Simulation summary

wurtzite AlN [P6₃mc, #186], Y_Al, net spin 1 μB at charge +1 and 0 μB at charge 0 by HSE06 hybrid DFT (remark: such barriers missed their lab check, and real ones can be far lower) => classical hole capture barrier at charge 0 from the configuration coordinate diagram 0.13 eV
β-Si₃N₄(0001) with a mixed termination of 6.0 NH₂ nm⁻² and 6.0 NH nm⁻², etch step (*N)Si(OH)3 + H2O(g) → *NH + Si(OH)4(g) (H2O breaking the last Si-N back bond, with a neighbouring group of the surface as the proton's relay; once the site has reacted with 2 H2O), 1.50 nm² cell by transition-state theory on RPBE//r2SCAN+rVV10 (remark: r2SCAN+rVV10 missed its lab check on barriers; a lower path may exist) => log10 of the reaction rate per free site in s⁻¹ from the gas phase at 1 Torr and 25 °C -13.6, log10 of the reaction rate per free site in s⁻¹ from the gas phase at 1 Torr and 250 °C -5.6, log10 of the reaction rate per free site in s⁻¹ from the gas phase at 1 Torr and 600 °C -1.2, log₁₀ of the surface reaction rate constant k (s⁻¹) from the adsorbed state at 25 °C -6.3, log₁₀ of the surface reaction rate constant k (s⁻¹) from the adsorbed state at 250 °C 3.1
rearranged form of bare β-Ga2O3(010), then modified (O replaced by 2 F: 0.7 per nm²), recoil ejection of GaF from the surface, kick along the outward normal to the group GaF as a whole with ligands that it shared with its neighbours, which has 3 Ga-O and 1 F-Ga bonds to the surface and whose Ga lies 0.53 Å below the highest atom, 1.37 nm² cell at 0 K by HSE06 on r2SCAN geometries (remark: not checked against measurements) => energy to remove a neutral GaF fragment to infinity without any relaxation 8.89 eV
amorphous La2Si2O7, one Kr atom, at one cell's lowest site, centred 2.61 Å from the nearest atom of the undisturbed glass, closest contact Kr to O 2.85 Å by PBE0-D3(BJ) on r2SCAN+rVV10 geometries (remark: not checked against measurements; a learned potential made the glass) => binding energy of the dissolved species in the host (free gas as zero, negative if bound) 0.37 eV
oxidative addition IrH(PF₃)₃(g) + HCl(g) → IrH₂Cl(PF₃)₃(g) by PBE0-D3(BJ)//ωB97X-D3(BJ) (remark: the same calculation in ωB97M-V missed its lab check on activation energies) => enthalpic barrier at 298 K from infinitely separated reactants along the singlet reaction path -9.3 kJ/mol
MgSiO₃ in non-crystalline form, reaction Mg-O + HCl → Mg-Cl + H-O of one molecule with one Mg-O bond, at one 1.88 Å bond picked for a low product, with the attacked Mg bonded to 4 O, and the leaving O to 1 Si and 2 Mg at angles of 118° and 119° to the bond, in the product by r2SCAN+rVV10 (remark: a learned potential made the glass; other bonds change too; the molecule splits at another bond first; the attacked bond doesn't fully break) => Bader charge on Mg at the site of attack 1.71 e, Bader effective charge of the departing O atom -1.52 e, Bader charge of the molecule-derived Cl -0.83 e, net Bader charge on the transferring H 0.67 e
ZrCl₄ adsorbed on fluorinated wurtzite ZnO(0001), with 5.6 bridging F per nm², coverage 0.92 per nm², reacted: split into ZrFCl3 (with F from the surface, on F and Zn) and Cl (on Zn), 1 Zr-Cl bond opened by r2SCAN+rVV10 (remark: not checked against measurements; the slab has an unscreened polarization field; other products may be lower) => energy change on reactive adsorption of the gas-phase molecule (negative if exothermic) -3.09 eV
amorphous In-Ga-Zn oxide (In:Ga:Zn = 2:3:1), O atom (bonded to 2 In, 1 Ga and 1 Zn; to 1 In, 1 Ga and 1 Zn without the defect; 3.20 Å from the defect) at an O vacancy (charge 0; the missing O was bonded to 1 In, 1 Ga and 2 Zn; nearest metals Ga at 1.3 Å, Zn at 1.8 Å, Zn at 1.9 Å, In at 2.4 Å and In at 3.3 Å) by r2SCAN meta-GGA (remark: such values missed their lab check; a learned potential made the glass) => C_Q (e²qQ/h) of ¹⁷O 3.54 MHz, asymmetry parameter η of the electric field gradient tensor 0.83
the aqueous oxidation of the Si-H bond of SiH2(SiH3)-H (a cluster model of silicon) by H2O2 with HF, 3 further explicit waters, etchant at 1 mol/L, its parts already together, multistep oxidation by r2SCAN-D4/SMD//B3LYP-D4 (remark: this method missed its lab check) => reactant-complex free energy at 25 °C, referenced to the free reactants 27.2 kJ/mol, ΔG(separated reactants → TS1) for Si-F formation with 2 H transfers at 25 °C 87.6 kJ/mol, Gibbs free energy change for forming the intermediate adduct from the separated reactants at 25 °C 78.1 kJ/mol, Gibbs free energy of TS2 (H–O formation, Si–H and O–O cleavage, H transfer) relative to the separated reactants at 25 °C 105.3 kJ/mol, Gibbs energy ΔG of the post-reactive complex relative to the reactants at infinite separation (25 °C) -394.7 kJ/mol
SiO2 on the polar faces of Al0.25Ga0.75N, Ga atom (bonded to 3 N at 2.17 to 2.27 Å; 0.0 Å from the defect's centre; 0.2 Å into the Al0.25Ga0.75N from the interface at the metal face (0001) of Al0.25Ga0.75N) at a Ga dangling bond (backed by three N) (charge -1; 0.2 Å into the Al0.25Ga0.75N from the interface at the metal face (0001) of Al0.25Ga0.75N) in a stack by r2SCAN ΔSCF on HSE06 geometries (remark: atoms' shifts narrowly missed their lab check; one small model of the interface) => Ga 2p BE shift vs. the same atom without the defect -1.48 eV
the gas-phase reaction IrCl3 → IrCl2 + Cl by ωB97M-V//PBE0-D3(BJ) (remark: not checked against measurements; spin-orbit coupling is treated only roughly) => ΔH_298K of reaction 228.4 kJ/mol
(101)-oriented alpha-cristobalite SiO₂ with 4.9 Q3 Si-OH surface sites per nm², band of the Si-O stretch of OH bonded to Si and Sn (one mode per cell) at the reacting site after the step Sn-O-H* + HfCl4 → Sn-O-HfCl3* + HCl (earlier: SnCl4 binds at O-H and loses Cl as HCl, then H2O replaces the grafted group's Cl with OH, releasing HCl (three times)), 1.6 nm² cell by r2SCAN+rVV10 (remark: such values missed their lab check in r2SCAN+rVV10; the product may have lower forms; less sure, as it couples to atoms that were held) => harmonic vibrational wavenumber ν̃ 804 cm⁻¹, harmonic frequency of the deuterated isotopologue (D replacing H) 787 cm⁻¹